DFT results

amorphous SiO2 with 4.1 OH per nm², carrying the product of O-H* + Mo(PhEt)2 → O-Mo(PhEt)(PhEt·H)*, reaction Mo(PhEt)(PhEt·H)* + H2 → Mo(PhEt·H)(H2)* + PhEt (with the co-reactant's H-H bond parted), cell footprint 1.45 nm², gas pressure set to 10 Pa by transition-state theory on ωB97M-V//r2SCAN+rVV10 (remark: not checked against measurements; a lower path may exist; a structure isn't fully relaxed; one patch of a glass that a learned potential made; the adsorbed product is no minimum; the precursor's own reaction is doubtful; the slab has a lower form; with estimated vibrations) → log10 of the net rate per site in s⁻¹ at 150 °C, for this reaction in the absence of competing ones -18.4, log10 of the net rate per site in s⁻¹ at 250 °C, for this reaction in the absence of competing ones -13.4, log10 of the net rate per site in s⁻¹ at 350 °C, for this reaction in the absence of competing ones -10.0, log10 of the net rate per site in s⁻¹ at 450 °C, for this reaction in the absence of competing ones -7.6
amorphous HfO2 with 6.7 OH per nm², band of the antisymmetric Hf-O stretch of OH bonded to two Hf (one mode per cell), 1.2 nm² cell by r2SCAN+rVV10 (remark: not checked against measurements; one small patch, and a learned potential made the glass; less sure, as it couples to atoms that were held) → IR intensity per cell with the field normal to the surface 8.1 km/mol